formula & space group & system & theory & remark & result \\
\hline
orthorhombic Ti3NiN & Cmcm, No. 63 & on the lattice of Zr3NiN & optPBE-vdW & - & electronic DOS in a window of about ±0.2 eV centered on the Fermi energy 0.937 states/eV per atom \\
orthorhombic Y4PSb3 & Cmmm, No. 65 & on the lattice of Sc4PSb3 & r2SCAN & - & electronic DOS in a window of about ±0.2 eV centered on the Fermi energy 0.119 states/eV per atom \\
tetragonal Y3Zn2Si & P4/mmm, No. 123 & on the lattice of Y3Zn2Ga & r2SCAN+SOC & - & electronic DOS in a window of about ±0.2 eV centered on the Fermi energy 0.546 states/eV per atom \\
trigonal Ti3MoSi2 & P-3m1, No. 164 & on the lattice of Ti3MoAl2 & vdW-DF-cx & - & electronic DOS in a window of about ±0.2 eV centered on the Fermi energy 0.820 states/eV per atom \\
tetragonal CaTiIr2Ge & I-4m2, No. 119 & - & HISS & - & electronic DOS in a window of about ±0.2 eV centered on the Fermi energy 0.379 states/eV per atom \\
trigonal Mo2SnS6 & P-3m1, No. 164 & - & PBEsol & - & electronic DOS in a window of about ±0.2 eV centered on the Fermi energy 0.270 states/eV per atom \\
tetragonal BaIr2Sb2 & I4/mmm, No. 139 & - & rVV10 & - & electronic DOS in a window of about ±0.2 eV centered on the Fermi energy 0.562 states/eV per atom \\
tetragonal LaPtAs & I4_1md, No. 109 & - & HSE06 & - & electronic DOS in a window of about ±0.2 eV centered on the Fermi energy 0.328 states/eV per atom; Voigt–Reuss–Hill shear modulus 44.31 GPa; E_VRH 117.8 GPa; single-crystal elastic constant C11 174.7 GPa; single-crystal elastic constant C12 75.70 GPa; single-crystal elastic constant C13 81.24 GPa \\
orthorhombic BaAsF & Cmcm, No. 63 & +2% biaxial strain in the (001) plane, other dimensions held & PBEsol & doubtful & electronic DOS in a window of about ±0.2 eV centered on the Fermi energy 0.167 states/eV per atom \\
cubic HfPtNiZn & F-43m, No. 216 & - & LDA & - & electronic DOS in a window of about ±0.2 eV centered on the Fermi energy 0.558 states/eV per atom; Fermi-surface average of vF 5.083 10⁵ m/s \\
TaPt & Cmcm & - & PBEsol & - & electronic DOS in a window of about ±0.2 eV centered on the Fermi energy 0.896 states/eV per atom; Fermi-surface average of vF 3.579 10⁵ m/s \\
Sc3HgGa2 & P4/mmm & - & r2SCAN & - & electronic DOS in a window of about ±0.2 eV centered on the Fermi energy 0.556 states/eV per atom \\
cubic ScHfMo4 & F-43m, No. 216 & at 10 GPa & r2SCAN & - & electronic DOS in a window of about ±0.2 eV centered on the Fermi energy 0.679 states/eV per atom \\
trigonal Zr2PdAu3Al2 & P3m1, No. 156 & - & HISS & - & electronic DOS in a window of about ±0.2 eV centered on the Fermi energy 0.334 states/eV per atom \\
Ti4N3 & R-3m & - & r2SCAN+SOC & - & electronic DOS in a window of about ±0.2 eV centered on the Fermi energy 0.510 states/eV per atom \\
BaCo2Ge2 & I4/mmm & - & HSEsol & - & electronic DOS in a window of about ±0.2 eV centered on the Fermi energy 0.193 states/eV per atom \\